crystal; space group; functional; remark; TaSnSe₂–NbSnSe₂ mixing energy (P6̄m2 endmembers as reference) [meV atom⁻¹]
Nb1 Se6 Sn3 Ta2; P6̄2m; N12; doubtful; -0.754